Computed values

formula & symmetry & system & functional & theoretical bandgap [eV] & measured \\
\hline
cubic Se & Pm-3m, no. 221 & (001) biaxial strain, ε = +2.4% & DFT (PBE) & 0.00 & unstrained Se (trigonal): band gap = 1.8 eV (300 K, direct) \\